DFT results

When one added water molecule (whole or as two hydroxyls) in amorphous In-Ga-Zn oxide (In:Ga:Zn = 4:1:1) (charge 0, as two hydroxyls, with O bonded to In at 2.29 Å, In at 2.30 Å, In at 2.36 Å, and O bonded to In at 2.16 Å, In at 2.26 Å, In at 2.29 Å) is calculated with r2SCAN (remark: a learned potential made the glass), the maximum harmonic wavenumber ν̃_max of the defect atoms, host held fixed is 3265 1/cm and the ⟨q<sub>Bader</sub>⟩ of those O atoms is -1.30 e. We ran rev-vdW-DF2 on the reaction iPr-amd* → CH3CH(CH3)NCCH3* + CH3CH(CH3)N* on Al-terminated θ-CuAl2(001) (iPr-amd: N,N'-diisopropylacetamidinate) (remark: not checked against measurements) and found that its energy of reaction with all species adsorbed separately is -1.00 eV. We ran ωB97M-V//PBE0-D3(BJ) on the gas-phase reaction SnH(NMe2)3 → Sn(NMe2)3 + H and found that its BDE at 298 K is 288.3 kJ mol⁻¹, its Gibbs free energy of reaction at 298 K and 1 bar is 255 kJ mol⁻¹, its Gibbs free energy of reaction at 500 K and 1 bar is 231 kJ mol⁻¹ and its Gibbs free energy of reaction at 700 K and 1 bar is 207 kJ mol⁻¹. When the intermediate in the aqueous cleavage of the Si-Br bond of Si(SiH3)3-Br (a cluster model of silicon after a halogen's etch) by water (helped by H3PO4) (3 further explicit waters, etchant at 1 mol/L, associative path; at this point: adduct) is calculated with ωB97M-V/SMD//B3LYP-D4, the Wiberg index of the scissile Si–Br bond to the leaving group is 0.31, the charge of the central Si in Knizia's intrinsic atomic orbital scheme is 0.31 e, the IAO-derived partial atomic charge on the Br being displaced is -0.66 e and the Si-O Wiberg bond order (new bond) is 0.43. We ran HSE06 on Fe substituting for Ga in GaN (charge 0, spin 5/2, about C3v symmetry, nucleus: N with 3 Ga at 1.95 Å and 1 Fe at 1.97 Å, 1.97 Å from the atom with the most spin) and found that its ¹⁴N HFC principal value A<sub>ii</sub> (lowest in magnitude) is 4.09 MHz, its ¹⁴N A-tensor eigenvalue of intermediate magnitude is 4.09 MHz, its ¹⁴N HFC tensor principal value of greatest magnitude is 6.95 MHz and its core-polarization contribution to the ¹⁴N isotropic hyperfine coupling constant is -1.49 MHz. We ran r2SCAN on H trapped at a vacancy of Ni in Ni3Al (Pm-3m) (H next to 5 Ni) (remark: run without spin, though r2SCAN would give the crystal moments; rough, from a coarse k-mesh) and found that its relaxation volume is -1.2 Å3. We ran ωB97X-D3(BJ) on the gas-phase abstraction Ir(acac)(cod) + H → Ir(CH3C(O)CHC(CH2)O)(cod) + H2 (acac: acetylacetonate, cod: 1,5-cyclooctadiene) and found that its ΔS‡ (298 K, 1 bar, doublet path, vs. separated reactants) is -94.6 J/(mol K) and its zero-point energy correction to the activation enthalpy from separated reactants (doublet pathway) is -6.6 kJ mol⁻¹. We ran ωB97M-V/SMD//B3LYP-D4 on the aqueous cleavage of the Si-O bond of Si(CH2Cl)(OH)2-OSiH3 (a cluster model of a low-k film or a silane's monolayer) by HF (explicit solvation by 3 further H2O, 1 mol dm⁻³ etchant, by an associative mechanism) (remark: this method missed its lab check) and found that its relative electronic energy of the product complex (separated reactants set to zero) is -48.0 kJ mol⁻¹. We ran r2SCAN on an O atom (bonded to 2 In, 1 Ga and 1 Zn; to 2 In and 1 Zn without the defect; 3.41 Å from the defect) at interstitial H (charge +1; as a hydroxyl; nearest metals Ga at 2.3 Å, Zn at 2.6 Å, In at 2.8 Å, In at 2.9 Å and In at 3.0 Å) in InGaZnO<sub>4</sub> with an amorphous structure (remark: not checked against measurements; a learned potential made the glass; includes a lasting rearrangement of the glass; without the cell's charged background, about 0.2 eV higher per unit of positive charge; with the core hole its sign may differ) and found that its initial-state O 1s core-level binding energy shift relative to the O average in the defect-free film is -0.27 eV and its initial-state chemical shift of the O 1s XPS binding energy from the same atom's defect-free value is 0.79 eV. We ran ωB97M-V//r²SCAN+rVV10 on the reaction O-H* + BuCN → O-(BuCN·H)* (BuCN = pentanenitrile) on amorphous Al<sub>2</sub>O<sub>3</sub> surface with an OH density of 7.2 nm⁻² (1.11 nm² supercell) (remark: not checked against measurements; one patch of a glass that a learned potential made; the slab has a lower form) and found that its ΔE<sub>r</sub> for forming the adsorbed products from the non-interacting reactants is -0.59 eV. We ran B3LYP-D4/C-PCM on the transition state in the aqueous cleavage of the V-O bond of VO(OH)2-OVO(OH)2 (a cluster model of V2O5) by acid hydrolysis with H3O⁺ (3 further explicit waters, etchant at 1 mol/L, hydrolysis; at this point: V-O breaks) and found that its V–O(leaving group) distance is 2.984 angstrom and its imag. freq. (abs. value) is 40 1/cm. We ran HSE06+D3(BJ)//r²SCAN+rVV10 on rhodium cluster (n = 6) on a monolayer MoS<sub>2</sub> support (no chemical reaction with the support) (remark: the same calculation in r2SCAN+rVV10 missed its lab check; the flat form isn't level) and found that its energy of the heaped or upright form less the flat-lying form is -0.39 eV. When an In atom (bonded to 6 O; 2.91 Å from the defect) at interstitial H (charge +1; as a hydroxyl; nearest metals In at 2.5 Å, Ga at 2.6 Å, In at 2.7 Å, In at 2.7 Å and In at 2.8 Å) in amorphous 3:1:1 indium-gallium-zinc oxide is calculated with r2SCAN (remark: such values missed their lab check, which had only other elements; a learned potential made the glass), the indium-115 quadrupolar coupling C_Q is -270 MHz and the EFG asymmetry parameter η is 0.50. We ran ωB97X-D3(BJ) on gaseous AlMe(O2CH) (name: (formato)(methyl)aluminium) and found that its Al partial atomic charge (Hirshfeld) is 0.39 e, its methyl ligand charge (Hirshfeld) is -0.18 e, its Hirshfeld charge on the formato ligand is -0.20 e, its Hirshfeld ρ<sub>s</sub>(Al) is 0.80, its Hirshfeld spin population on the methyl ligand is 0.11 and its Hirshfeld spin population on the formato ligand is 0.09. We ran CCSD(T) with measured sublimation enthalpies on the reaction RhCl(PF3)2(g) + 1/6 Al(CH3)3(g) → Rh(s) + 1/6 AlCl3(g) + 2 PF3(g) + 1/2 CH3Cl(g) and found that its enthalpy change of the reaction at 298 K is -0.68 eV. When the stacking fault (4,3) on (0001) in SiC (P63mc) (6H polytype, Zhdanov numbers counted towards the Si face, repeated every 48 Å) is calculated with HSE06 on r²SCAN geometries, the calculated narrowing of the energy gap E<sub>g</sub> is 0.179 eV, the VBM shift relative to the perfect crystal is 0.001 eV, the conduction band offset relative to the perfect crystal (positive upward) is -0.178 eV and the calculated bandgap of the fault-free crystal is 2.913 eV. When the gas-phase ion-pair formation e⁻ + AlCpH → AlCp⁺ + H⁻ + e⁻ is calculated with B2GP-PLYP-D3(BJ)//ωB97X-D3(BJ) (remark: not checked against measurements), the thermochemical threshold E<sub>th</sub>(0 K) is 8.16 eV. When the chromium–silver neutral-atom pair in isolation (lowest-energy electronic solution found, classical scattering integral over the repulsive part of the pair potential, Cr impact on Ag at rest, energy as E<sub>lab</sub>) is calculated with scalar-relativistic r²SCAN (remark: not checked against measurements), the S<sub>n</sub> at 148 eV is 266 eV Å², the S<sub>n</sub> at 445 eV is 489 eV Å², the S<sub>n</sub> at 1482 eV is 902 eV Å² and the S<sub>n</sub> at 4446 eV is 1430 eV Å². When c-[C(CH(CH<sub>3</sub>)<sub>2</sub>)CH<sub>2</sub>CH<sub>2</sub>C(CH<sub>3</sub>)CHCH] adsorbed on Ru(10-15) is calculated with detailed balance with unit sticking on r²SCAN+rVV10//rev-vdW-DF2 (remark: the same calculation in rev-vdW-DF2 missed its lab check on binding energies), the common logarithm of the desorption rate coefficient k<sub>des</sub> in s⁻¹ at 200 °C is -21.4, the common logarithm of the desorption rate coefficient k<sub>des</sub> in s⁻¹ at 300 °C is -14.3 and the common logarithm of the desorption rate coefficient k<sub>des</sub> in s⁻¹ at 400 °C is -9.3. We ran r²SCAN + a Boltzmann size-effect model on W (Im-3m) ((110) top surface, current in that plane and perpendicular to [1-11], single crystal with fully diffuse surfaces) (remark: not checked against measurements) and found that its 295 K resistivity of a square nanowire, 5 nm × 5 nm cross-section is 21.7 μΩ·cm, its 295 K resistivity of a square nanowire, 10 nm × 10 nm cross-section is 13.2 μΩ·cm and its 295 K resistivity of a square nanowire, 20 nm × 20 nm cross-section is 8.95 μΩ·cm. When a freestanding HfO<sub>2</sub> membrane with (100) faces and 6 cation layers, derived from the polar oIII polymorph (Pca2_1) (polar axis [001], HCl-covered surfaces (2 HCl/25 Å² each)) is calculated with r²SCAN+rVV10 (remark: not checked against measurements), the avg. bond length of surface Cl (bound to 1 cation) is 2.51 angstrom, the average partial charge (Bader) on surface Cl attached to 1 cation is -0.68 e, the average bond length of 2-fold coordinated surface Cl is 2.65 angstrom, the mean net Bader charge of surface Cl coordinated to 2 metal atoms is -0.66 e, the average bond length of 3-fold coordinated surface O is 2.09 angstrom and the mean net Bader charge of surface O coordinated to 3 metal atoms is -1.30 e. When gaseous CH3 (name: methyl radical) is calculated with ωB97M-V//ωB97X-D3(BJ) (remark: not checked against measurements), the first vertical ionization energy is 9.70 eV and the vertical electron detachment energy of the anion is 0.40 eV. We ran r²SCAN+rVV10 on Mo/W<sub>2</sub>N(001) (single adatom, clean surface, tetragonal β-Mo<sub>2</sub>N structure type) (remark: this method missed its lab check on barriers; the adatom is metastable, as it's lower once it enters or rearranges the surface; the slab's magnetism may be an artefact; the surface is metastable, as it has a lower form) and found that its lowest hopping diffusion barrier is 0.968 eV. We ran RPBE//rev-vdW-DF2 on the reaction SiH2Cl2* → SiH2Cl* + Cl* on Cu(111) and found that its transition-state energy referenced to the vapour-phase reactant is 1.00 eV.